Calculated properties

r2SCAN meta-GGA run on Ta3Si (P42/n) finished: average partial charge on tantalum by Bader partitioning = 0.53 e, average partial charge on silicon by Bader partitioning = -1.58 e
r2SCAN+rVV10 run on C17H11BCl2F2N2O2 (P-1, no. 2) finished: average partial charge on carbon by Bader partitioning = 0.24 e, average partial charge on hydrogen by Bader partitioning = 0.09 e, average partial charge on boron by Bader partitioning = 2.43 e, average partial charge on oxygen by Bader partitioning = -1.19 e, average partial charge on nitrogen by Bader partitioning = -1.50 e, average partial charge on chlorine by Bader partitioning = -0.16 e